Calculated properties

crystal & functional & remark & reaction energy at infinite separation of the adsorbed species [eV] \\
\hline
the reaction cyclo[CH(O)CHCH2CH2CHCH]* + O* → cyclo[CH(O)CHCHCH2CHCH]* + OH* on Rh(100) & RPBE//rev-vdW-DF2 & not checked against measurements & -0.54 \\